Calculated properties

[r²SCAN+D3(BJ)] ordered BeSe0.75S0.25 (I4mm, #107): mean electron effective mass = 0.44 electron masses
[WC] CsBrF2 (Pnnm, #58), under 6 GPa: theoretical band gap = 3.26 eV